First-principles data

compound; symmetry; theory; formation enthalpy [eV atom⁻¹]
Fe2SnSi; P-6m2; GGA-PBEsol; -0.13
trigonal In2GaP3; P3m1; GGA-PBEsol; -0.24